First-principles data

Compound & System & Functional & Remark & Result \\
\hline
Hg$_{0.3125}$Zn$_{0.5}$Cd$_{0.1875}$S$_{0.875}$Te$_{0.125}$–AlAs$_{0.6875}$P$_{0.1875}$Sb$_{0.125}$ heterointerface, strained to GaAs (110) & - & HSE06+SOC & this method failed a lab check: barrier for electrons & band offset CBM(AlAs$_{0.6875}$P$_{0.1875}$Sb$_{0.125}$) − CBM(Hg$_{0.3125}$Zn$_{0.5}$Cd$_{0.1875}$S$_{0.875}$Te$_{0.125}$) 0.809 eV \\
PdCoO$_2$(0001) [R$\bar{3}$m]/SiS$_2$(100) [Ibam] Schottky contact & - & r2SCAN+rVV10 with HSE06 band edges & this method failed a lab check: a barrier's change between two metals on one substrate & electron Schottky barrier 2.18 eV; hole Schottky barrier 1.70 eV \\
Ge$_2$ON$_2$(110) [Cmc2$_1$]/ZrSiO$_4$(110) [I4$_1$/amd] interface & - & r2SCAN+rVV10 & - & work of separation W$_{sep}$ 1.12 J/m²; shortest interatomic distance across the interface 1.73 Å; interface dipole 0.59 eV \\
BeTe(100) [F$\bar{4}$3m]/La$_2$O$_2$Se(01$\bar{1}$1) [P$\bar{3}$m1] interface & - & r2SCAN+rVV10 & - & work of separation W$_{sep}$ 1.20 J/m²; shortest interatomic distance across the interface 1.51 Å; interface dipole 1.82 eV \\
Co$_2$MnSi(110) [Fm$\bar{3}$m]/LiO(11$\bar{2}$0) [P6$_3$/mmc] Schottky contact & - & r2SCAN+rVV10 with HSE06 band edges & this method failed a lab check: a barrier's change between two metals on one substrate & electron Schottky barrier 1.35 eV; hole Schottky barrier 3.02 eV \\
Pt(100) [Fm$\bar{3}$m]/RbI(100) [Fm$\bar{3}$m] Schottky contact & - & r2SCAN+rVV10 with HSE06 band edges & this method failed a lab check: a barrier's change between two metals on one substrate & electron Schottky barrier 1.76 eV; hole Schottky barrier 2.85 eV \\
SrZrO$_3$(001) [Pnma] with a Nd$_2$O$_2$Se(01$\bar{1}$1) [P$\bar{3}$m1] overlayer & - & r2SCAN+rVV10 with HSE06 band edges & 4f levels left out & band offset VBM(Nd$_2$O$_2$Se) − VBM(SrZrO$_3$) 1.72 eV; band offset CBM(Nd$_2$O$_2$Se) − CBM(SrZrO$_3$) -0.60 eV \\
copper interstitial at the interface between CoSi$_2$(001) and Si(001), sevenfold structure & 1.69×10¹⁴ atoms/cm² & HSE & another sort of site lies lower; a lone dopant may differ; an idealized interface; the same calculation in r2SCAN failed its lab check & electron SBH 0.67 eV; barrier height for hole injection from the contact 0.48 eV \\
4H-SiC/Si$_{0.8}$Sc$_{0.2}$O$_{1.9}$ interface & - & dielectric-dependent PBE0 & a learned potential made the glass & theoretical band gap of the dielectric 9.053 eV \\
MoO$_2$(10$\bar{1}$) [P2$_1$/c]/Sb$_2$Te$_3$(0001) [R$\bar{3}$m] interface & - & r2SCAN+rVV10 & this method failed a lab check: work of separation & work of separation W$_{sep}$ 0.24 J/m² \\
NiAl(110) on Sr-ended SrHfO3(101) (orthorhombic perovskite structure) & - & r2SCAN+rVV10 & - & equilibrium interface separation d$_{eq}$ 2.40 Å \\
Cu$_6$Sn$_5$(100) [C2/c]/Ca$_2$Si(001) [Pnma] interface & - & r2SCAN+rVV10 & - & shortest interatomic distance across the interface 2.31 Å; interface dipole 1.89 eV \\